DFT results

Sn<sub>2</sub>NTe (#25) by LAK (remark: doubtful: it includes the strain energy of another functional's geometry) -> ΔE<sub>f</sub> 0.54 eV/atom
CdSnSeTe (P-6m2) by MACE-MPA-0 (machine-learned potential) (remark: doubtful: it includes the strain energy of another functional's geometry) -> ΔE<sub>f</sub> -0.20 eV/atom